DFT results

r²SCAN run on InGaZnO₄ (amorphous), In atom (with a share of the trapped electrons; neighbours O at 2.08, 2.11, 2.12 and 2.63 Å; nearest metal In at 2.68 Å; 3.21 Å from the defect) at interstitial H (charge -1; as a hydroxyl; nearest metals Ga at 2.5 Å, Zn at 2.7 Å, In at 3.0 Å, In at 3.2 Å and Zn at 3.6 Å) (remark: not checked against measurements; a learned potential made the glass; metals trap two of the electrons, and in HSE06 such forms are almost never as stable as charge +1; includes a lasting rearrangement of the glass; without the cell's charged background, about 0.2 eV higher per unit of positive charge; with the core hole its sign may differ) finished: initial-state In 1s binding energy relative to the average for indium in the defect-free film = -0.01 eV, defect-induced initial-state shift in the In 1s binding energy of the same atom = 0.45 eV